{"compound": "Y₃MgN", "space_group": "R3̄c", "system": "(101̄0) surface plane, 5.9 Å slab", "method": "r2SCAN+D3(BJ)", "work function [eV]": 2.95}